Compound  Symmetry  Case  Method  Remark  Result
Ru2SrGeAs  I4mm  -  DFT (r2SCAN)  -  lattice constant a 4.254 Å; lattice constant c 10.62 Å; density 7.555 g/cm³; mean distance to the nearest neighbour 2.608 Å; mean distance from As to its 4 nearest neighbours 2.419 Å
AgPd3  Pm-3m  -  DFT (r2SCAN)  -  phonon-limited resistivity at 300 K 6 μΩ cm
CoPd3  Pm-3m  -  hybrid DFT (HSE06)  -  volume 15 Å³ per atom
LaZnGe  Imma  -  DFT-PBEsol  -  longitudinal speed of sound in a polycrystal 4.416 km/s; transverse speed of sound in a polycrystal 2.546 km/s; elastic Debye temperature 298.2 K
L12 Ni3Pd  Pm-3m  -  LAK  -  volume 13 Å³ per atom
RuLiSb2O6  R3  on the lattice of LiRuBi2O6  SevenNet-l3i5 (machine-learned potential)  without LO-TO splitting  highest zone-center phonon 508 cm⁻¹
Zn2CdTe3  Cc  +1.5% biaxial strain in the (001) plane  GLLB-SC  -  calculated band gap 1.5 eV
CuMo2Nb  P4/mmm  -  DFT (LDA)  -  density of states within about 0.2 eV of the Fermi level 0.728 states/eV per atom; mean Fermi velocity 5.319 10⁵ m/s